Simulation summary

1. amorphous InGaZnO4 of low density (5.53 g/cm³), Zn atom (bonded to 3 O; to 4 O without the defect; 1.82 Å from the defect) at an O vacancy (charge 0; the missing O was bonded to 2 Ga and 2 Zn; nearest metals Ga at 1.2 Å, Zn at 1.8 Å, Zn at 1.9 Å, Ga at 2.6 Å and Ga at 2.9 Å): DFT (r2SCAN) (remark: such values missed their lab check; a learned potential made the glass) ⁶⁷Zn NMR quadrupolar coupling parameter C_Q 15.3 MHz, EFG asymmetry parameter η 0.83